We ran r2SCAN on tetragonal CaLa₃Cu₄ (P4/mmm) and found that its interband ε2 (0.5 eV) is 65, its interband ε2 (0.75 eV) is 37, its interband ε2 (1 eV) is 30, its interband ε2 (1.25 eV) is 21, its interband ε2 (1.5 eV) is 12 and its interband ε2 (2 eV) is 12.
When trigonal Rb₃MgHg₂Cl₉ (P-3m1) is calculated with r2SCAN+rVV10, the nearest neighbours (Mg–Cl) is 2.48 Å, the nearest neighbours (Hg–Cl) is 2.62 Å and the nearest neighbours (Rb–Cl) is 3.64 Å.
We ran r2SCAN on cubic ZrFe₄Sb (F-43m) and found that its log moment slope with log volume is 0.65 and its hydrostatic bulk modulus is 152 GPa.
When tetragonal VCrMn₂ (P4/mmm) is calculated with r2SCAN, the magnetisation is 0.21 T and the spin polarisation at Fermi level is 95 %.
We ran r2SCAN+U+rVV10 shifted to the HSE06 gap on tetragonal RaFeCl₄ (I4₁22) and found that its refractive index at 589 nm (across c) is 1.67 and its refractive index at 589 nm (along c) is 1.70.
When tetragonal Sc₂NiZn (P4/mmm) is calculated with r2SCAN, the mean Bader charge (Sc) is 1.47 e, the mean Bader charge (Ni) is -1.68 e and the mean Bader charge (Zn) is -1.26 e.
When Fe7P4 (P-6m2) is calculated with r2SCAN, the states at the Fermi level is 0.38 per eV per atom.
We ran r2SCAN+rVV10 on monoclinic K₂DySbTe₄ (P2/m) and found that its electrons per atom (filled shells, K 3p) is 6.0, its band centre from the valence band top (filled shells, K 3p) is -13.86 eV, its electrons per atom (filled shells, Dy 5d) is 1.8, its electrons per atom (filled shells, Sb 5s) is 2.0, its band centre from the valence band top (filled shells, Sb 5s) is -8.25 eV and its electrons per atom (filled shells, Sb 5p) is 2.6.